First-principles data

At the PW91 level, YHfZrTi [Cm, No. 8] (remark: doubtful: it includes the strain energy of another functional's geometry) shows an enthalpy of mixing ΔH_mix from the Pmm2 end members YHfZr2 and YHfTi2 of -1.131 meV/atom.